1. triclinic Ga2Al2SiGeO10 (space group P1, #1): MACE-MPA-0 (machine-learned potential) formation energy referenced to the Pc phases of GaAlGeO5 and GaAlSiO5 1.083 meV atom⁻¹